* PdIrFe2 [P4/mmm], +1.6% biaxial strain in the (001) plane: PBE (remark: doubtful: the average over energy may be far from the value at the Fermi level itself, and can even change the other way) density of states within about 0.4 eV of the Fermi energy 0.809 states/eV per atom
* CuInO [C2/c]: PBEsol density of states within about 0.4 eV of the Fermi energy 0.204 states/eV per atom
* alpha-ZrSi [Pnma]: r²SCAN density of states within about 0.4 eV of the Fermi energy 0.281 states/eV per atom
* W3VS5Se3 [P3m1]: LDA density of states within about 0.4 eV of the Fermi energy 0.237 states/eV per atom, near-EF spin polarization -5.22 %, largest on-site spin moment 0.515 μ_B
* Cu2CoSnSe4 [Fmm2], +3% uniaxial strain along [001]: PBEsol density of states within about 0.4 eV of the Fermi energy 0.495 states/eV per atom, largest on-site spin moment 1.801 μ_B, strain energy 2.422 meV per atom, σ (uniaxial, tension positive) 1.190 GPa
* WMn [P4/mmm]: PBE density of states within about 0.4 eV of the Fermi energy 1.191 states/eV per atom, largest on-site spin moment 0.794 μ_B
* CoMnP [Pnma], -1.5% biaxial strain in the (100) plane, other dimensions held: PBEsol density of states within about 0.4 eV of the Fermi energy 0.544 states/eV per atom, near-EF spin polarization -9.88 %, largest on-site spin moment 2.392 μ_B, strain energy 9.109 meV per atom, mean in-plane stress σ∥ (positive = tensile) -9.213 GPa
* dititanium carbide [Fd-3m], -1.5% biaxial strain in the (001) plane: r²SCAN density of states within about 0.4 eV of the Fermi energy 0.510 states/eV per atom, strain energy 3.571 meV per atom, mean in-plane stress σ∥ (positive = tensile) -2.779 GPa
* TaNb3O8 [Cmmm]: PBEsol density of states within about 0.4 eV of the Fermi energy 0.469 states/eV per atom
* Al3Ni9C [P4/mmm], at 6 GPa: AM05 density of states within about 0.4 eV of the Fermi energy 0.625 states/eV per atom
* TaNbW2S8 [P1], -2% biaxial strain in the (100) plane: GFN1-xTB (tight binding) (remark: doubtful: the average over energy may be far from the value at the Fermi level itself, and can even change the other way) density of states within about 0.4 eV of the Fermi energy 0.578 states/eV per atom
* VSn4S9Se [P3m1], -2.4% biaxial strain in the (0001) plane: PBE+D3(BJ) density of states within about 0.4 eV of the Fermi energy 0.156 states/eV per atom, near-EF spin polarization 75.25 %, largest on-site spin moment 1.163 μ_B, strain energy 12.17 meV per atom, mean in-plane stress σ∥ (positive = tensile) -3.927 GPa